First-principles data

## WMoSSe3 (P3m1), +1% uniaxial strain along [11-20]
GFN1-xTB (tight binding) results
calculated Eg^dir: 0.898 eV

## berlinite (AlPO4) (P3221), -4.5% uniaxial strain along [11-20]
HSE06@PBE results
calculated Eg^dir: 7.780 eV

## TiSnPb2O6 (P4mm), +2% biaxial strain in the (001) plane
revPBE results
calculated Eg^dir: 2.197 eV

## WO3 (Pm-3m), +1.2% uniaxial strain along [111]
LDA results
calculated Eg^dir: 1.511 eV
experimental value: unstrained WO3 (P21/c): smallest direct gap = 3.5 eV (direct optical gap, photoelectrochemical)

## Mo2ScCsO8 (P-3m1), -1% uniaxial strain along [1-100]
HSEsol results
calculated Eg^dir: 5.079 eV

## germanane (GeH) (P-3m1)
GW (G0W0 from PBE) results
calculated Eg^dir: 1.966 eV

## Pt2Ti2SiGe (P-4m2), -3.6% uniaxial strain along [100]
HSE06 results
calculated Eg^dir: 1.411 eV

## Ga2InBN4 (P3m1), at 8 GPa
GW (G0W0 from PBEsol) results
calculated Eg^dir: 1.917 eV

## Ta2LiKO6 (R3), -0.75% biaxial strain in the (0001) plane
GGA-PBEsol results
calculated Eg^dir: 2.892 eV

## GaAlAsSb (Pmm2), +2% uniaxial strain along [100], other dimensions held
B3LYP results
calculated Eg^dir: 1.168 eV

## BiSbSe3 (Cm)
HSE06 results
remark: doubtful: the step to a band edge, which was taken from another method's bands, may not hold here
calculated Eg^dir: 0.531 eV

## Ga3AlPAs3 (Amm2), +1.6% uniaxial strain along [010]
GW (G0W0 from PBE) results
calculated Eg^dir: 1.319 eV

## Zn5MgSe6 (Pmm2)
r²SCAN results
calculated Eg^dir: 2.099 eV

## cuprite (Cu2O)
GW (G0W0 from PBE) results
calculated Eg^dir: 1.005 eV
experimental value: band gap = 2.17 eV (300 K, direct)

## Sn2HfBa3O9 (Cmmm)
GGA-PBE results
calculated Eg^dir: 2.554 eV

## LuAgSSe (I41md)
LDA results
calculated Eg^dir: 1.475 eV